Calculated properties

According to DFT (r2SCAN), a (010)-oriented surface of Ag<sub>2</sub>SnSe<sub>2</sub>Te (Cmc2<sub>1</sub>) (thickness t = 3.8 Å) has an electron affinity of 4.1 eV. At the hybrid DFT (HSE06) level, a (11-20)-oriented surface of ZnHfN<sub>2</sub> (R-3m) (thickness t = 9.9 Å) shows an electron affinity of 2.3 eV. At the hybrid DFT (HSE06) level, a (010)-oriented surface of alpha-LiN<sub>3</sub> (thickness t = 9.9 Å) shows an electron affinity of 1.4 eV. According to DFT (r2SCAN), a (110)-oriented surface of ordered Rb<sub>0.5</sub>K<sub>0.5</sub>Cl (Fm-3m) (thickness t = 10.8 Å) has an electron affinity of 0.7 eV. According to DFT (r2SCAN), a (100)-oriented surface of ordered Zr<sub>0.5</sub>Ti<sub>0.5</sub>AsTe (Imm2) (thickness t = 3.6 Å) has an electron affinity of 4.4 eV. According to r2SCAN+rVV10, the (010) surface of Li3BrI2 (Imm2) (13.1 Å film) has an electron affinity of 2.0 eV. According to hybrid DFT (HSE06), a (110)-oriented surface of Pb<sub>2</sub>HgF<sub>6</sub> (Immm) (thickness t = 10.0 Å) has an electron affinity of 3.3 eV. At the HSE06+D3(BJ) level, a nanosheet of InGaSe<sub>3</sub> (P2<sub>1</sub>/m) (1 ML) (remark: doubtful) shows an electron affinity of 4.4 eV. According to HSE12, a (001)-oriented surface of TlI<sub>3</sub> (Pnma) (thickness t = 14.4 Å) has an electron affinity of 4.0 eV. At the HSE12s level, a (010)-oriented surface of BeCdSe<sub>2</sub> (Pmc2<sub>1</sub>) (thickness t = 7.0 Å) shows an electron affinity of 3.2 eV. According to DFT (r2SCAN), a (11-20)-oriented surface of In<sub>5</sub>N<sub>2</sub>As<sub>2</sub>Sb (R3m) (thickness t = 6.0 Å) has an electron affinity of 4.5 eV. According to DFT (PBEsol), a (010)-oriented surface of CaO<sub>2</sub> (C2/c) (thickness t = 3.5 Å) has an electron affinity of 2.3 eV. According to HISS+SOC, a nanosheet of MoO<sub>2</sub>Cl<sub>2</sub> (Pmc2<sub>1</sub>) (2-layer) has an electron affinity of 5.9 eV. At the DFT (PBEsol) level, a (100)-oriented surface of CsO<sub>3</sub> (P2<sub>1</sub>/c) (thickness t = 11.6 Å) shows an electron affinity of 3.5 eV. According to r2SCAN+D3(BJ), the (010) surface of BaMo2F8 (Immm) (8.3 Å film) (remark: not the ground state) has an electron affinity of 3.4 eV. According to rVV10, a nanosheet of WO<sub>2</sub>Cl<sub>2</sub> (Cc) (3-layer) has an electron affinity of 6.0 eV. At the HISS level, the (11-20) surface of Eu2PI (R-3m) (4.3 Å film) (remark: doubtful: this k-mesh is coarse for a metal) shows an electron affinity of 1.9 eV. At the r2SCAN+SOC level, a (010)-oriented surface of Ba<sub>2</sub>Se<sub>3</sub> (P-1) (thickness t = 14.7 Å) shows an electron affinity of 1.8 eV. According to DFT (PBEsol), the (11-20) surface of ZnInAsSe (R3m) (4.2 Å film) has an electron affinity of 3.5 eV. At the r2SCAN+D3(BJ) level, a (110)-oriented surface of Sc<sub>4</sub>GeO<sub>8</sub> (C2/m) (thickness t = 8.9 Å) shows an electron affinity of 1.6 eV. At the r2SCAN+D3(BJ) level, a nanosheet of TiS<sub>3</sub> (Cmcm) (3-layer) shows an electron affinity of 5.1 eV. At the DFT (r2SCAN) level, the (11-20) surface of Pb4CdSTe4 (R-3m) (4.4 Å film) shows an electron affinity of 3.5 eV. At the DFT (LDA) level, the (11-20) surface of Ga3AlN2P2 (R3m) (8.8 Å film) shows an electron affinity of 4.8 eV. According to DFT (PBEsol), a nanosheet of NiSe<sub>2</sub> has an electron affinity of 4.8 eV.